Within PBEsol on HSE06 geometries, a F–Ti defect pair (F<sub>O</sub>–Ti<sub>Zr</sub>) in monoclinic zirconium oxide (space group P2<sub>1</sub>/c) (charge 0, spin 1/2, on the O site with 3 Zr at a mean 2.09 Å, about C1 symmetry, nucleus: F with 1 Ti at 2.14 Å and 2 Zr at 2.18 to 2.28 Å, part of the defect, 2.14 Å from the atom with the most spin) is found to have a ∫(ρ↑ − ρ↓) dV over the atom's Voronoi cell of 0.015 electrons.
Within GGA-PBEsol, a-Ru<sub>72</sub>W<sub>18</sub>C<sub>10</sub> (structure obtained by quenching the liquid) (remark: one sample is partly crystalline; a learned potential made the glass) is found to have a typical nearest C–C distance of 3.48 Å, a typical separation between each C atom and its closest W atom of 2.18 Å, a typical separation between each C atom and its closest Ru atom of 2.01 Å, a typical nearest W–W distance of 2.84 Å, a typical separation between each W atom and its closest Ru atom of 2.53 Å and a typical nearest Ru–Ru distance of 2.55 Å.
the gas-phase dissociation NbF5(thf) → NbF4(thf) + F (thf: tetrahydrofuran) was studied in PBE0-D3(BJ)//ωB97X-D3(BJ) (remark: not checked against measurements), where its BDE at 0 K equals 5.29 eV.
Within r²SCAN+rVV10, the reaction OH* + HCOOH → O2CH* + H2O (surface group's replacement) on hydroxylated hexagonal La2O3(0001), with 10.0 OH per nm² (1.20 nm² cell) (remark: not checked against measurements) is found to have an energy of the separated products relative to the separated reactants, at the best site found of -0.98 eV.
Within r²SCAN+rVV10, a C atom (bonded to 3 H and N) of intact adsorbed HNEtMe on bare Ru(0001) (coverage 0.99 per nm²) is found to have a minimum C–H bond length of 1.09 Å, a maximum bond distance r<sub>max</sub>(C–H) of 1.10 Å, a d_C-N of 1.47 Å and a z − z(top heavy atom of the adsorbate-free surface) of 3.0 Å.
Al-site Hg in α-aluminium oxide (space group R-3c) (charge +2, spin 1/2, about C1 symmetry, nucleus: Al with 6 O at 1.84 to 1.99 Å, 1.87 Å from the atom with the most spin) was studied in HSE (remark: the isotropic part lacks core polarization), where its isotropic hyperfine parameter a for ²⁷Al equals -10.2 MHz and its b(²⁷Al) = (A<sub>∥</sub> − A<sub>iso</sub>)/2 equals 0.99 MHz.
Within HSE, a Mg–Mg defect pair (Mg<sub>Ti</sub>–Mg<sub>Ti</sub>) in rutile titania (space group P4<sub>2</sub>/mnm) (charge -1, spin 1/2, about C1 symmetry, nucleus: Mg with 6 O at 1.90 to 2.07 Å, part of the defect, 2.07 Å from the atom with the most spin) (remark: this charge is never the stable one; the isotropic part lacks core polarization) is found to have an isotropic HFCC of magnesium-25 of 1.77 MHz and a ²⁵Mg axial hyperfine parameter b (A∥ = a + 2b) of -0.24 MHz.
the aqueous-phase oxidation of Si(OSiH<sub>3</sub>)(OH)<sub>2</sub>-CH<sub>3</sub> at its Si-C bond by H<sub>2</sub>O<sub>2</sub> with F⁻ anion (cluster model of a low-k organosilicate) (3 extra waters included explicitly, relative to the preassociated etchant at 1 M, multistep oxidation path) was studied in r²SCAN-D4/SMD//B3LYP-D4 (remark: this method missed its lab check; the change with temperature is unreliable), where its log10(k<sub>Eyring</sub>/s⁻¹) per bond at 80 °C with 1 mol/L pre-associated etchant equals -4.2.
Within r²SCAN ΔSCF on r²SCAN+rVV10 geometries, a surface Mo atom (bonded to 10 Mo, and to N of the adsorbate; 0.1 Å above the adsorbate-free surface's top heavy atom) beside intact adsorbed (3-aminopropyl)triethoxysilane on clean Mo(110) (adsorbed at a surface density of 0.65 × 10¹⁴ per cm²) (remark: its lab check passed, but had no case like this) is found to have a Mo 3d5/2 core-level binding energy relative to E<sub>F</sub> (calibrated against one experimental peak) of 227.77 eV, an E<sub>B</sub>(Mo 3d5/2) − E<sub>B</sub>(substrate Mo 3d5/2) of -0.13 eV, a Mo 3d5/2 XPS shift due to initial-state effects, measured from the substrate's own peak of 0.02 eV and a relaxation contribution to the Mo 3d5/2 chemical shift with respect to the substrate peak of -0.15 eV.
Within r²SCAN-D4//ωB97X-D3(BJ), the prereaction complex for the ligand exchange Ta(CH<sub>3</sub>)<sub>3</sub>Cl<sub>2</sub>(g) + GeH<sub>4</sub>(g) → TaH(CH<sub>3</sub>)<sub>3</sub>Cl(g) + GeH<sub>3</sub>Cl(g) (singlet spin state) (remark: not checked against measurements) is found to have a H − H(separated reactants) at 298 K of -3.1 kJ mol⁻¹.
Within ωB97M-V/C-PCM//B3LYP-D4, the Si-O bond-breaking step in wet etching of SiO<sub>2</sub> (modeled by the SiF<sub>3</sub>-OSi(OH)F<sub>2</sub> cluster) by liquid water (associative pathway in pure water, 3 extra explicit H2O) (remark: this method missed its lab check) is found to have a Gibbs energy ΔG of the post-reactive complex relative to the reactants at infinite separation (25 °C) of 5.4 kJ mol⁻¹.
Within HSE06 ΔSCF on r²SCAN+rVV10 geometries, a surface N atom (bonded to 2 Si, and to Zr of the adsorbate; 0.2 Å below the adsorbate-free surface's top heavy atom; one of 3 alike) beside intact adsorbed Zr(NEtMe)4 on pristine (0001) facet of β-phase Si<sub>3</sub>N<sub>4</sub> (adsorbed at a surface density of 0.67 × 10¹⁴ per cm²) (remark: its lab check passed, but had no case like this; the surface is metastable, as it has a lower form; partly dissociated, with a bond stretched by over 18%) is found to have a N 1s binding energy (referenced to the vacuum level of the adsorbate-free surface, calibrated to one measured line) of 401.95 eV and an E<sub>B</sub>(N 1s) − E<sub>B</sub>(substrate N 1s) of -0.71 eV.
Within r²SCAN, interstitial hydrogen at the (114)/[1-10] symmetric tilt boundary in MoSi<sub>2</sub> (C11b structure) (areal solute density 1/0.81 nm⁻²) (remark: not checked against measurements; the fracture surfaces are metastable; the host has moments that may be an artifact) is found to have a change in Griffith work of interfacial separation per solute atom (Rice-Wang, negative if embrittling), solute at the energetically preferred site on either fracture surface of -0.93 eV, a work of separation with solute minus that without, per area (solute at the most stable site of either fracture surface) of -0.18 J m⁻² and a surface segregation energy from an interstitial site in bulk MoSi<sub>2</sub>, solute at its most stable site on either fracture surface (negative if bound) of -1.77 eV.
Se-site Bi in monoclinic arsenic(III) selenide (space group P2<sub>1</sub>/c) (4e Wyckoff site, 2 As neighbours, mean distance 2.45 Å) was studied in r²SCAN+rVV10 with HSE06 band edges (remark: spin-orbit coupling matters here, and is left out; a charge may not be stable; this method missed its lab check), where its transition level ε(3+/2+) measured from the VBM equals 0.05 eV, its transition level ε(3+/2+) measured down from the CBM equals 1.95 eV, its transition level ε(2+/+) measured from the VBM equals 0.07 eV and its transition level ε(2+/+) measured down from the CBM equals 1.93 eV.
Within rev-vdW-DF2, SiCl<sub>4</sub>/CH<sub>3</sub>-covered tetragonal WSi<sub>2</sub>(112) (Si-terminated, 4.8 CH<sub>3</sub>/nm²) (cell cross-section 1.24 nm^2) is found to have a Bader charge on the adsorbate (net) of 0.00 e, a ΔΦ (after minus before adsorption) of -0.03 eV and a highest unscaled harmonic adsorbate frequency ω<sub>max</sub> of 593 cm^-1.
Within RPBE//rev-vdW-DF2, the dissociation of adsorbed Ti(CH<sub>3</sub>)Cl<sub>3</sub> into adsorbed Ti(CH<sub>2</sub>)Cl<sub>3</sub> and H on the Si-terminated C54-TiSi<sub>2</sub>(111) surface precovered with 3.7 N(CH<sub>3</sub>)<sub>2</sub>/nm² (cell cross-section 1.36 nm^2) (remark: the barrier may be far too high, as the path may not begin at the reactant's lowest pose; it binds differently on the clean surface) is found to have a ΔE<sub>a</sub>,app (covered − clean), with gas-phase reference states of 1.48 eV.